r2SCAN+U+rVV10 predicts that trigonal Mn₂NiO₈ (No. 147) has an elastic constant (C11) of 65.2 GPa, an elastic constant (C12) of -2.9 GPa, an elastic constant (C13) of 17.7 GPa, an elastic constant (C33) of 39.5 GPa, an elastic constant (C44) of 22.6 GPa and an elastic constant (C14) of -8.8 GPa.
DFT (r2SCAN) gives orthorhombic Fe₃Y₂ (No. 64) an elastic constant (C11) of 115 GPa, an elastic constant (C12) of 59.2 GPa, an elastic constant (C13) of 60.9 GPa, an elastic constant (C22) of 109 GPa, an elastic constant (C23) of 45.7 GPa and an elastic constant (C33) of 117 GPa.
DFT (r2SCAN) predicts that monoclinic Ag₃SiP₇ (No. 11) has an elastic constant (C11) of 156 GPa, an elastic constant (C12) of 58.1 GPa, an elastic constant (C13) of 38.0 GPa, an elastic constant (C22) of 153 GPa, an elastic constant (C23) of 32.4 GPa and an elastic constant (C33) of 155 GPa.
DFT (r2SCAN) predicts that monoclinic MoAg₂Te₄O₁₂ (No. 15) has an elastic constant (C44) of 16.3 GPa, an elastic constant (C55) of 14.4 GPa, an elastic constant (C66) of 15.2 GPa, an elastic constant (C15) of -7.4 GPa, an elastic constant (C25) of -12.0 GPa and an elastic constant (C35) of 3.4 GPa.